tetragonal WO$_3$ (space group P4/nmm), $\mathrm{Mg_{W}}$, 1 of 8 replaced by r2SCAN => a 5.385 Å, cell parameter along the c axis 3.905 Å, avg. dopant–NN distance (6 neighbors) 1.988 Å, change in cell volume per atom 1.008 %
monoclinic SnGe$_2$Si$_9$ (space group Cm), neutral $\mathrm{Sn_{i}}$, 36-atom supercell by PBEsol => calculated energy gap between occupied and unoccupied states 0.000 eV
RbSnCl2I (space group P-1), (110) surface, 18.4 Å film by HSE06 => calculated VBM–CBM gap 3.44 eV
Ga8NP7 (space group R3) by r2SCAN => a 9.239 Å, cell parameter along the c axis 11.41 Å